Crystal	Symmetry	Case	Theory	Result	measured
NbP	P-6m2	-	PBE	ρ 6.423 g/cm3; mean nearest-neighbour (NN) spacing 2.545 angstrom; unit-cell parameter a 3.329 angstrom; unit-cell parameter c 3.337 angstrom; P-site bond length averaged over the 6 nearest neighbours 2.545 angstrom	NbP (tetragonal, I41md): density 6.5 g/cm³ (298 K)
hexagonal La2O3	P-3m1	-1.6% biaxial strain in the (0001) plane	HSE06@PBE	computed direct band gap 5.850 eV	La2O3 (C-form, Ia-3): optical gap 5.6 eV (film, onset of strong absorption, UV absorption edge)